Simulation summary

Q: What does ωB97M-V/SMD//B3LYP-D4 with no outer waters give for the aqueous conversion of [WO(O2)(OH)2(H2O)2] (distorted pentagonal bipyramidal, singlet, ligand bound by 2 O) to [WO(O2)(OH)2] (square pyramidal, singlet, ligand bound by 2 O) (balanced by liquid water; ligand, in any protonation state: peroxide) (remark: not checked against measurements)?
A: The standard Gibbs energy difference (products − reactants) at 25 °C is 11.0 kJ mol⁻¹.

Task: estimate the r2SCAN-D4/SMD//B3LYP-D4 with no outer waters result for the aqueous conversion of [Cd(C2H2N3)(H2O)5]⁺ (octahedral, singlet, ligand bound by 1 ring N) to [Cd(C2H2N3)(H2O)4]⁺ (trigonal bipyramidal, singlet, ligand bound by 1 ring N) (balanced by liquid water; ligand, in any protonation state: 1,2,4-triazole) (remark: not checked against measurements).
Answer: standard Gibbs energy difference (products − reactants) at 25 °C 6.1 kJ mol⁻¹

Q: What does PBE0-D3(BJ)/SMD//B3LYP-D4 with no outer waters give for the aqueous conversion of [Ta(C2H3O2)(OH)5]⁻ (octahedral, singlet, ligand bound by 1 carboxyl O) to [Ta(C2H3O2)(OH)5]⁻ (pentagonal bipyramidal, singlet, ligand bound by 2 carboxyl O) (ligand, in any protonation state: acetate) (remark: not checked against measurements)?
A: The standard Gibbs energy difference (products − reactants) at 25 °C is 11.1 kJ mol⁻¹.

Task: estimate the PBE0-D3(BJ)/SMD//B3LYP-D4 with no outer waters result for the aqueous conversion of [NbO(OH)2(H2O)3]⁺ (distorted octahedral, singlet) to [NbO(OH)2(H2O)2]⁺ (trigonal bipyramidal, singlet) (any H2O consumed or released counted as liquid water) (remark: not checked against measurements).
Answer: standard Gibbs energy difference (products − reactants) at 25 °C 15.3 kJ mol⁻¹

Q: What does PBE0-D3(BJ)/SMD//B3LYP-D4 with no outer waters give for the aqueous conversion of [Cu(C2H3N)(H2O)3]⁺ (distorted tetrahedral, singlet, ligand bound by 1 N) to [Cu(C2H3N)(H2O)2]⁺ (trigonal planar, singlet, ligand bound by 1 N) (balanced by liquid water; ligand, in any protonation state: acetonitrile) (remark: not checked against measurements)?
A: The standard Gibbs energy difference (products − reactants) at 25 °C is -6.3 kJ mol⁻¹.

Task: estimate the PBE0-D3(BJ)/SMD//B3LYP-D4 with no outer waters result for the aqueous conversion of [CrF2(H2O)3] (square pyramidal, quintet) to [CrF2(H2O)2] (square planar, quintet) (any H2O consumed or released counted as liquid water) (remark: not checked against measurements).
Answer: standard Gibbs energy difference (products − reactants) at 25 °C -5.4 kJ mol⁻¹

Task: estimate the r2SCAN-D4/SMD//B3LYP-D4 with no outer waters result for the aqueous conversion of [Ag(NH2OH)(H2O)3]⁺ (roughly seesaw, singlet, ligand bound by 1 amine N, protonated at O on N) to [Ag(NH2OH)(H2O)]⁺ (linear, singlet, ligand bound by 1 amine N, protonated at O on N) (balanced by liquid water; ligand, in any protonation state: hydroxylamine) (remark: not checked against measurements).
Answer: standard Gibbs energy difference (products − reactants) at 25 °C 0.0 kJ mol⁻¹

Q: What does PBE0-D3(BJ)/SMD//B3LYP-D4 with no outer waters give for the aqueous conversion of [TeO(OH)2(H2O)] (seesaw, singlet) to [Te(OH)4] (seesaw, singlet) (any H2O consumed or released counted as liquid water) (remark: not checked against measurements)?
A: The standard Gibbs energy difference (products − reactants) at 25 °C is 0.6 kJ mol⁻¹.

Task: estimate the r2SCAN-D4/SMD//B3LYP-D4 with no outer waters result for the aqueous conversion of [MoO3(H3SiO4)2(H2O)]²⁻ (distorted octahedral, singlet, ligand bound by 2 O, protonated at O ×6) to [MoO2(H3SiO4)2(OH)2]²⁻ (octahedral, singlet, ligand bound by 2 O, protonated at O ×6) (balanced by liquid water; ligand, in any protonation state: silicate) (remark: not checked against measurements).
Answer: standard Gibbs energy difference (products − reactants) at 25 °C 9.3 kJ mol⁻¹

Q: What does PBE0-D3(BJ)/SMD//B3LYP-D4 with no outer waters give for the aqueous conversion of [Ni(C2H6O2)(H2O)4]²⁺ (octahedral, triplet, ligand bound by 2 alcohol OH, protonated at coordinated alcohol O ×2) to [Ni(C2H6O2)(H2O)5]²⁺ (octahedral, triplet, ligand bound by 1 alcohol OH, protonated at alcohol O and coordinated alcohol O) (balanced by liquid water; ligand, in any protonation state: ethylene glycol) (remark: not checked against measurements)?
A: The standard Gibbs energy difference (products − reactants) at 25 °C is 8.5 kJ mol⁻¹.

Q: What does PBE0-D3(BJ)/SMD//B3LYP-D4 with no outer waters give for the aqueous conversion of [Sn(OH)2(H2O)] (distorted trigonal pyramidal, singlet) to [Sn(OH)2(H2O)2] (seesaw, singlet) (any H2O consumed or released counted as liquid water) (remark: not checked against measurements)?
A: The standard Gibbs energy difference (products − reactants) at 25 °C is 10.9 kJ mol⁻¹.

Task: estimate the LC-ωPBE-D3(BJ)/SMD//B3LYP-D4 with no outer waters result for the aqueous conversion of [Ba(C4H4O6)(H2O)7] (distorted bicapped square antiprismatic, singlet, ligand bound by 2 alcohol OH and 1 carboxyl O, protonated at coordinated alcohol O ×2) to [Ba(C4H4O6)(H2O)6] (capped square antiprismatic, singlet, ligand bound by 2 alcohol OH and 1 carboxyl O, protonated at coordinated alcohol O ×2) (balanced by liquid water; ligand, in any protonation state: L-tartrate) (remark: not checked against measurements).
Answer: standard Gibbs energy difference (products − reactants) at 25 °C -14.5 kJ mol⁻¹

Task: estimate the r2SCAN-D4/SMD//B3LYP-D4 with no outer waters result for the aqueous conversion of [SbCl4(H2O)]⁻ (distorted square pyramidal, singlet) to [SbCl4]⁻ (seesaw, singlet) (any H2O consumed or released counted as liquid water) (remark: not checked against measurements).
Answer: standard Gibbs energy difference (products − reactants) at 25 °C -7.9 kJ mol⁻¹

Task: estimate the ωB97M-V/SMD//B3LYP-D4 with 12 explicit outer waters and a learned potential's vibrations result for the aqueous conversion of [In(C6H8N3O2)(H2O)3]²⁺ (octahedral, singlet, ligand bound by 1 amine N, 1 carboxyl O and 1 ring N, protonated at ring N) to [In(C6H10N3O2)(OH)2(H2O)3]²⁺ (octahedral, singlet, ligand bound by 1 carboxyl O, protonated at amine N and ring N ×2) (balanced by liquid water; ligand, in any protonation state: L-histidinate) (remark: not checked against measurements; unsure by about 10 kJ/mol; a structure keeps a stray imaginary mode).
Answer: standard Gibbs energy difference (products − reactants) at 25 °C 29.0 kJ mol⁻¹

Task: estimate the LC-ωPBE-D3(BJ)/SMD//B3LYP-D4 with no outer waters result for the change from [Ce(OH)4(H2O)2] (distorted octahedron, spin multiplicity 1) to [Ce(OH)4(H2O)] (trigonal bipyramid, spin multiplicity 1) in aqueous medium (any H2O consumed or released counted as liquid water) (remark: not checked against measurements).
Answer: standard Gibbs energy difference (products − reactants) at 25 °C 4.2 kJ mol⁻¹

Task: estimate the r2SCAN-D4/SMD//B3LYP-D4 with no outer waters result for the aqueous conversion of [Hg(NO3)(H2O)5]⁺ (octahedral, singlet, ligand bound by 1 O) to [Hg(NO3)(H2O)4]⁺ (octahedral, singlet, ligand bound by 2 O) (balanced by liquid water; ligand, in any protonation state: nitrate) (remark: not checked against measurements).
Answer: standard Gibbs energy difference (products − reactants) at 25 °C -5.4 kJ mol⁻¹

Q: What does PBE0-D3(BJ)/SMD//B3LYP-D4 with no outer waters give for the aqueous conversion of [Ta(H2PO4)2(OH)3(H2O)] (octahedral, singlet, ligand bound by 2 phosphoryl O, protonated at phosphoryl O ×4) to [Ta(H2PO4)2(OH)3] (octahedral, singlet, ligand bound by 3 phosphoryl O, protonated at phosphoryl O ×4) (balanced by liquid water; ligand, in any protonation state: phosphate) (remark: not checked against measurements)?
A: The standard Gibbs energy difference (products − reactants) at 25 °C is 24.7 kJ mol⁻¹.

Q: What does r2SCAN-D4/SMD//B3LYP-D4 with no outer waters give for the aqueous conversion of [Fe(C3H2O4)(H2O)4] (octahedral, quintet, ligand bound by 2 carboxyl O) to [Fe(C3H2O4)(H2O)3] (trigonal bipyramidal, quintet, ligand bound by 2 carboxyl O) (balanced by liquid water; ligand, in any protonation state: malonate) (remark: not checked against measurements)?
A: The standard Gibbs energy difference (products − reactants) at 25 °C is 7.3 kJ mol⁻¹.

Q: What does LC-ωPBE-D3(BJ)/SMD//B3LYP-D4 with no outer waters give for the aqueous conversion of [Ca(SO4)(H2O)5] (distorted pentagonal bipyramidal, singlet, ligand bound by 2 sulfuryl O) to [Ca(SO4)(H2O)6] (capped trigonal prismatic, singlet, ligand bound by 1 sulfuryl O) (balanced by liquid water; ligand, in any protonation state: sulfate) (remark: not checked against measurements)?
A: The standard Gibbs energy difference (products − reactants) at 25 °C is 10.5 kJ mol⁻¹.

Q: What does r2SCAN-D4/SMD//B3LYP-D4 with no outer waters give for the aqueous conversion of [Al(C4H4O4)(H2O)5]⁺ (octahedral, singlet, ligand bound by 1 carboxyl O) to [Al(C4H4O4)(H2O)4]⁺ (octahedral, singlet, ligand bound by 2 carboxyl O) (balanced by liquid water; ligand, in any protonation state: succinate) (remark: not checked against measurements)?
A: The standard Gibbs energy difference (products − reactants) at 25 °C is 11.4 kJ mol⁻¹.

Q: What does r2SCAN-D4/SMD//B3LYP-D4 with no outer waters give for the aqueous conversion of [Ba(H2O)9]²⁺ (capped square antiprismatic, singlet) to [Ba(H2O)8]²⁺ (square antiprismatic, singlet) (any H2O consumed or released counted as liquid water) (remark: not checked against measurements)?
A: The standard Gibbs energy difference (products − reactants) at 25 °C is -2.4 kJ mol⁻¹.

Q: What does PBE0-D3(BJ)/SMD//B3LYP-D4 with no outer waters give for the aqueous conversion of [Hf(OH)3(H2O)4]⁺ (pentagonal bipyramidal, singlet) to [Hf(OH)3(H2O)3]⁺ (octahedral, singlet) (balanced by liquid water) (remark: not checked against measurements)?
A: The standard Gibbs energy difference (products − reactants) at 25 °C is -24.8 kJ mol⁻¹.

Task: estimate the PBE0-D3(BJ)/SMD//B3LYP-D4 with no outer waters result for the aqueous conversion of [SiO(H2SiO4)(H3SiO4)(OH)]²⁻ (tetrahedral, singlet, ligand bound by 2 O, protonated at O ×5) to [Si(H2SiO4)2(OH)2]²⁻ (tetrahedral, singlet, ligand bound by 2 O, protonated at O ×4) (balanced by liquid water; ligand, in any protonation state: silicate) (remark: not checked against measurements).
Answer: standard Gibbs energy difference (products − reactants) at 25 °C 10.1 kJ mol⁻¹

Q: What does LC-ωPBE-D3(BJ)/SMD//B3LYP-D4 with no outer waters give for the aqueous conversion of [Mn(OH)3(H2O)3] (octahedral, quintet) to [Mn(OH)3(H2O)2] (square pyramidal, quintet) (any H2O consumed or released counted as liquid water) (remark: not checked against measurements)?
A: The standard Gibbs energy difference (products − reactants) at 25 °C is -6.8 kJ mol⁻¹.

Q: What does PBE0-D3(BJ)/SMD//B3LYP-D4 with no outer waters give for the aqueous conversion of [Ni(C2H4NO2)(OH)(H2O)3] (octahedral, triplet, ligand bound by 1 amine N and 1 carboxyl O) to [Ni(C2H4NO2)(OH)(H2O)4] (octahedral, triplet, ligand bound by 1 amine N) (balanced by liquid water; ligand, in any protonation state: glycinate) (remark: not checked against measurements)?
A: The standard Gibbs energy difference (products − reactants) at 25 °C is 29.6 kJ mol⁻¹.

Q: What does LC-ωPBE-D3(BJ)/SMD//B3LYP-D4 with no outer waters give for the aqueous conversion of [Bi(NH3)(H2O)7]³⁺ (dodecahedral, singlet) to [Bi(NH3)(H2O)6]³⁺ (pentagonal bipyramidal, singlet) (any H2O consumed or released counted as liquid water) (remark: not checked against measurements)?
A: The standard Gibbs energy difference (products − reactants) at 25 °C is 2.4 kJ mol⁻¹.

Task: estimate the LC-ωPBE-D3(BJ)/SMD//B3LYP-D4 with no outer waters result for the aqueous conversion of [Fe(C2H4NO2)2(H2O)2]⁺ (octahedral, sextet, ligand bound by 2 amine N and 2 carboxyl O) to [Fe(C2H4NO2)(C2H5NO2)(OH)(H2O)2]⁺ (octahedral, sextet, ligand bound by 1 amine N and 2 carboxyl O, protonated at amine N) (balanced by liquid water; ligand, in any protonation state: glycinate) (remark: not checked against measurements).
Answer: standard Gibbs energy difference (products − reactants) at 25 °C 14.4 kJ mol⁻¹

Q: What does r2SCAN-D4/SMD//B3LYP-D4 with no outer waters give for the aqueous conversion of [Ba(HPO4)(H2O)8] (capped square antiprismatic, singlet, ligand bound by 1 phosphoryl O, protonated at phosphoryl O) to [Ba(HPO4)(H2O)6] (dodecahedral, singlet, ligand bound by 1 phosphoryl O and 1 phosphoryl OH, protonated at coordinated phosphoryl O) (balanced by liquid water; ligand, in any protonation state: phosphate) (remark: not checked against measurements)?
A: The standard Gibbs energy difference (products − reactants) at 25 °C is 10.4 kJ mol⁻¹.

Q: What does LC-ωPBE-D3(BJ)/SMD//B3LYP-D4 with no outer waters give for the aqueous conversion of [Ta(O2)(OH)3(H2O)2] (distorted pentagonal bipyramidal, singlet, ligand bound by 2 O) to [Ta(O2)(OH)3(H2O)] (octahedral, singlet, ligand bound by 2 O) (balanced by liquid water; ligand, in any protonation state: peroxide) (remark: not checked against measurements)?
A: The standard Gibbs energy difference (products − reactants) at 25 °C is 7.7 kJ mol⁻¹.

Q: What does PBE0-D3(BJ)/SMD//B3LYP-D4 with no outer waters give for the aqueous conversion of [Co(NH3)5(H2O)]²⁺ (octahedral, quartet) to [Co(NH3)5]²⁺ (trigonal bipyramidal, quartet) (any H2O consumed or released counted as liquid water) (remark: not checked against measurements)?
A: The standard Gibbs energy difference (products − reactants) at 25 °C is 6.3 kJ mol⁻¹.

Task: estimate the ωB97M-V/SMD//B3LYP-D4 with no outer waters result for the aqueous conversion of [Zr(H2PO4)(OH)(H2O)6]²⁺ (dodecahedral, singlet, ligand bound by 1 phosphoryl O, protonated at phosphoryl O ×2) to [Zr(H2PO4)(OH)(H2O)5]²⁺ (pentagonal bipyramidal, singlet, ligand bound by 1 phosphoryl O, protonated at phosphoryl O ×2) (balanced by liquid water; ligand, in any protonation state: phosphate) (remark: not checked against measurements).
Answer: standard Gibbs energy difference (products − reactants) at 25 °C 1.7 kJ mol⁻¹

Q: What does LC-ωPBE-D3(BJ)/SMD//B3LYP-D4 with no outer waters give for the aqueous conversion of [WO(OH)5]²⁻ (octahedral, doublet) to [WO2(OH)3]²⁻ (trigonal bipyramidal, doublet) (any H2O consumed or released counted as liquid water) (remark: not checked against measurements)?
A: The standard Gibbs energy difference (products − reactants) at 25 °C is 17.7 kJ mol⁻¹.